Computed values

| Crystal | Space group | Case | Method | Remark | Result |
|---|---|---|---|---|---|
| a-In-Zn-O (cation ratio In:Zn = 1:3) | - | Zn atom (bonded to 4 O at 1.90 to 2.04 Å) (the lower in coupling of 2 such), defect-free quenched configuration #2 | HSE06 on r²SCAN geometries | such values missed their lab check; a learned potential made the glass | ⁶⁷Zn quadrupolar coupling constant C_Q 18.5 MHz |
| monoclinic HfO2 | P21/c | interstitial Ar | DD-RSH-CAM | the carriers may be the host's own; a lower state may be missing; a charge may not be stable; a further charge may be stable; this method missed its lab check | lower end of the stable charge-state range -1 e |
| amorphous phase of In-Ga-Zn-O with 3:2:1 cation stoichiometry | - | O atom (bonded to 1 In, 1 Ga and 1 Zn at 1.81 to 2.07 Å), defect-free quenched configuration #2 | r²SCAN with semicore states | such values missed their lab check; a learned potential made the glass | oxygen-17 quadrupolar coupling C_Q 3.89 MHz |
| clean W(110) | - | reaction HfCp(NMe2)3 → C11H22HfN3* + H* (by C-H scission; HfCp(NMe2)3 = (cyclopentadienyl)tris(dimethylamido)hafnium) at a full inhibitor layer of ethanethiol (bound by EtSH → C2H5S* + ½ H2; 6.1 per nm²), less one molecule per cell,, 1.48 nm² supercell, gas pressure 10 Pa | transition-state theory on optB88-vdW//r²SCAN+rVV10 | not checked against measurements; a product has no bond to the surface, and might desorb; with estimated vibrations | log10 of the reverse rate constant in s⁻¹ at 250 °C 8.5 |